First-principles data

RPBE//rev-vdW-DF2 run on the reaction I2* → 2 I* on Al/Sc-terminated Al3Sc(111) (remark: no saddle, as the path falls straight to the products; a reactant or product has no intact minimum) finished: maximum energy along the proposed reaction path, relative to the gas-phase reactant = -1.17 eV
DFT (PBEsol) run on a-SiO2 with 4.1 surface OH sites per nm², band of the bend of OH bonded to Si (mixed with the Si-O stretch of OH bonded to Si; motion of the slab's own bonds; the 2nd highest in wavenumber of 4 such; one mode per cell) at the reacting site before the step O-H* + SiMe2(NMe2)2 → O-SiMe(NMe2)2* + CH4, slab model with a cell area of 1.5 nm² (remark: such values missed their lab check in r2SCAN+rVV10; one small patch, and a learned potential made the glass) finished: harmonic frequency = 1057 cm⁻¹
r2SCAN meta-GGA run on silicon-I, O_i-N_i complex, charge +1, Cs symmetry, atom: the defect's O, with 3 Si as neighbours finished: Einstein frequency along the stiffest axis (all other atoms fixed) = 690 cm⁻¹, Einstein-oscillator wavenumber ν̃_E for one atom vibrating along its second-stiffest axis in an otherwise rigid lattice = 471 cm⁻¹, Einstein wavenumber along the softest principal axis (all other atoms fixed) = 280 cm⁻¹
r2SCAN meta-GGA run on amorphous InGaZnO4 generated with a cooling rate of 270 K/ps, Zn atom (bonded to 4 O; to 5 O without the defect; 3.71 Å from the defect) at an O vacancy (charge 0; the missing O was bonded to 1 In, 1 Ga and 1 Zn; nearest metals Zn at 1.3 Å, Ga at 2.0 Å, In at 2.4 Å, Ga at 3.2 Å and Ga at 3.5 Å) (remark: such values missed their lab check; a learned potential made the glass) finished: C_Q (e²qQ/h) of ⁶⁷Zn = -19.1 MHz, EFG tensor asymmetry = 0.58
r²SCAN+rVV10 run on a-Si3N4 with an areal density of 4.3 per nm² for NH2 and 4.3 per nm² for NH, reaction CF3COOH → C2O2F3* + H*, 1.16 nm² periodic slab model (remark: its edge-sharing tetrahedra may be unusually reactive; one patch of a glass that a learned potential made; the slab has a lower form) finished: length of the new H-N bond in the product = 1.07 angstrom
CCSD(T)//ωB97X-D3(BJ) run on gas-phase ion-pair formation e⁻ + GaMe3(C2H4) → GaMe2(C2H4)⁺ + CH3⁻ + e⁻ (remark: not checked against measurements) finished: thermodynamic threshold energy at 0 K = 8.64 eV
CCSD(T)//PBE0-D3(BJ) run on gas-phase reaction CH3C(CH2)NC(CH3)NCCH2 → CH3C(CH2)NCCH2 + CH2CNH (remark: not checked against measurements) finished: enthalpy of reaction at 298 K = 123.9 kJ mol⁻¹
RPBE//rev-vdW-DF2 run on surface reaction CHCHO_ads → HCO_ads + CH_ads over Mo(321) (remark: not checked against measurements) finished: energy change of the surface reaction, each species adsorbed on its own = 0.01 eV
r2SCAN meta-GGA run on cubic indium oxide, H_i-F_i complex, charge 0, C1 symmetry, local vibrational mode: the 5th highest of 6, mostly of atoms other than the defect's H and F (remark: its lab check passed, but had no case like this; may lie within the host's longitudinal optical band) finished: ¹⁶O → ¹⁸O isotope shift of the harmonic frequency for an O atom 2.51 Å from the defect F atom = -13.7 cm⁻¹
r²SCAN+rVV10 run on bare (110) face of tungsten, reaction HfCl4 → HfCl4* (between the inhibitors) at a full inhibitor layer of (dimethylamino)trimethylsilane (bound by SiMe3(NMe2) → SiC5H14N* + ½ H2; 2.0 per nm²), 1.48 nm² periodic slab model (remark: not checked against measurements; the inhibitors move aside, over an unknown barrier) finished: ΔE_r for forming the adsorbed products from the non-interacting reactants = -1.85 eV
harmonic transition-state theory on rev-vdW-DF2 run on the reaction [CH3][N]1[SiH]2[N]([CH3])[C]12[CH3]* → cyclo[C(CH3)(NCH3)N(CH3)SiH]* on Ir(111) (remark: this method missed its lab check on barriers; it probably has a faster way to split; further bonds break past the saddle) finished: log10 of the reactive sticking coefficient at 300 °C = 0.0
r²SCAN+rVV10 run on W_4 cluster on monolayer WS2, minimum-energy piled-up or vertical arrangement finished: closest W···W contact within the cluster = 2.26 angstrom, minimum distance to surface S atoms = 2.29 angstrom, q_B(cluster) = 1.47 e, μ_spin(cluster), Hirshfeld = 0.0 Bohr magnetons, E_adh (vs. isolated cluster at its as-adsorbed geometry, positive if bound) = 4.97 eV
LAK on r²SCAN geometries run on heavily doped Si (Fd-3m) with Bi substituting for 1.56% of the host atoms (7.7×10²⁰ cm⁻³), regularly spaced neutral dopants, constrained to the pristine r2SCAN cell, no SO coupling (remark: not checked against measurements) finished: Fermi energy measured from the bottom of the conduction band in the dopant-free host with as many added electrons and a uniform neutralizing background = 0.233 eV
LAK + Boltzmann transport run on Cl/θ-CuAl2(100) (Al termination, 1 adatom/cell), terminated with the top layer 1.09 Å above the next ((Al)) layer, surface cell area 115 Å² (remark: the same calculation in r2SCAN missed its lab check on pure metals; the bare face reconstructs in this cell; includes a change of the whole surface's reconstruction) finished: degree of diffuse electron scattering, 1 - p (0 when purely specular) = 0.489, direction-averaged (ρ − ρ_bulk)·d per surface of a thick film = 7.28 μΩ cm nm, resistivity increase due to surface scattering times film thickness, per surface, for thick films carrying current along [001] = 6.08 μΩ cm nm, resistivity increase due to surface scattering times film thickness, per surface, for thick films carrying current along [010] = 8.47 μΩ cm nm, diffuse-scattering cross-section of a single defect = 0.9 Å², ρt (defective) − ρt (clean), scaled to an areal defect density of 1 nm⁻² = 0.13 μΩ cm nm
HSE06 hybrid DFT run on wurtzite gallium nitride, Fe_Ga, charge 0, spin 5/2, about C3v symmetry, nucleus: Ga with 4 N at 1.94 to 1.95 Å, 3.19 Å from the atom with the most spin, mean of 6 alike (remark: the isotropic part lacks core polarization) finished: gallium-69 hyperfine parameter along the principal axis of weakest coupling = 4.92 MHz, intermediate-magnitude principal value of the ⁶⁹Ga hyperfine tensor = 5.72 MHz, largest-magnitude principal value of the ⁶⁹Ga hyperfine tensor = 8.14 MHz
rev-vdW-DF2 run on the reaction CH3OH(g) → 1/4 CO2(g) + 3/4 CH4(g) + 1/2 H2O(g) (remark: not checked against measurements) finished: electronic energy change of the reaction, ΔE = -0.68 eV, reaction Gibbs energy at 200 °C with all gaseous species at partial pressures of 1 bar = -0.99 eV, reaction Gibbs energy at 300 °C with all gaseous species at partial pressures of 1 bar = -1.04 eV, reaction Gibbs energy at 400 °C with all gaseous species at partial pressures of 1 bar = -1.09 eV